Calculated properties

CsNiScS3 (space group P2_1/m) | r2SCAN+rVV10 | mean Bader atomic volume of cesium: 35.1 Å3 | mean Bader atomic volume of nickel: 11.8 Å3 | mean Bader atomic volume of scandium: 10.1 Å3 | mean Bader atomic volume of sulfur: 29.0 Å3
K2AgAlAs2 (space group Ibam) | r2SCAN+rVV10 | Al–As nearest-neighbor distance: 2.52 angstrom | Ag–As nearest-neighbor distance: 2.80 angstrom | K–As nearest-neighbor distance: 3.29 angstrom
Cs2MnAlS4 (space group Fddd) | HSE06 | calculated electronic band gap: 1.3 eV
CaPtSb (space group P-6m2) | r2SCAN | Sb quadrupolar coupling constant CQ (absolute value): 51.5 MHz | maximum antimony nuclear quadrupole resonance (NQR) frequency: 15.5 MHz